Calculated properties

extra gold atom in CH$_2$-bridged organosilicate glass (SiCOH) with a CH$_2$ bridge fraction of 0.25, net charge +2, mean of per-cell minimum-energy sites by r2SCAN meta-GGA (remark: this method missed its lab check; the glass is a bond-switching model; charge or spin leaves the guest in some cells) => distance from Au to its nearest atom 2.00 Å
GaAs (gallium arsenide) (No. 216), Au replacing Ga at a full screw dislocation, Burgers vector 1/2⟨110⟩, line along ⟨110⟩, core structure: glide set, reconstructed with a double period, one defect per 16.0 Å of line by r2SCAN meta-GGA => distance from Au to its nearest atom (in the bulk, charge -1) 2.49 Å, Löwdin charge of Au (in the bulk, charge -1) 0.67 e, Hirshfeld moment of Au (in the bulk, charge -1) 0.20 μB